Computed values

Calculations on a surface In atom (bonded to 4 O, and to F of the adsorbate; 1.2 Å below the adsorbate-free surface's top heavy atom) beside intact adsorbed SiF4 on bare amorphous InGaZnO₄ substrate (adsorption density 0.86 nm⁻²) with r2SCAN ΔSCF on r2SCAN+rVV10 geometries (remark: its lab check passed, but had no case like this; one small patch, and a learned potential made the glass) yield an In 3d5/2 chemical shift referenced to the substrate's own In 3d5/2 line of 0.51 eV, an initial-state contribution to the In 3d5/2 core-level shift relative to the substrate peak of 0.28 eV and a core-hole screening contribution to the In 3d5/2 BE shift relative to the substrate signal of 0.23 eV.
With r2SCAN ΔSCF on r2SCAN+rVV10 geometries, we obtain for an In atom (in C2H8HfInO3; bonded to 2 C and 2 O) of the adsorbed product of the step Hf-O-H* + InMe3 → Hf-O-InMe2* + CH4 (earlier: HfCl4 binds at O-H and loses Cl as HCl, then H2O replaces the grafted group's Cl with OH, releasing HCl (three times)) on α-cristobalite SiO2(101) with 4.9 single silanols per nm² (coverage 0.61 per nm²) (remark: not checked against measurements; the product may have lower forms) a core-level shift (CLS) of In 3d5/2 relative to indium coordinated by 3 C in a free trimethylindium molecule of 0.06 eV, an initial-state part of the In 3d5/2 shift (relative to In bonded to 3 C in gaseous InMe3) of 0.68 eV and a final-state (screening) part of the In 3d5/2 shift (relative to In bonded to 3 C in gaseous InMe3) of -0.62 eV.
Calculations on a surface In atom (bonded to 5 O, and to O of the adsorbate; 1.3 Å below the adsorbate-free surface's top heavy atom; one of 2 alike) beside reacted MoO2Cl2 (split into ClMoO2 (on In and O) and Cl (on In)) on bare bixbyite In2O3(111) (coverage 0.56 per nm²) with HSE06 ΔSCF on r2SCAN+rVV10 geometries (remark: its lab check passed, but had no case like this; other products may be lower) yield an In 3d5/2 chemical shift referenced to the substrate's own In 3d5/2 line of 0.11 eV.
With PBEsol ΔSCF on r2SCAN+rVV10 geometries, we obtain for a surface In atom (bonded to 3 P, and to Br of the adsorbate; 0.2 Å below the adsorbate-free surface's top heavy atom) beside reacted HBr (split into Br (on In) and H (on P)) on clean InP(110) (adsorption density 0.68 nm⁻²) (remark: its lab check passed, but had no case like this; other products may be lower) an In 3d5/2 chemical shift referenced to the substrate's own In 3d5/2 line of -0.28 eV.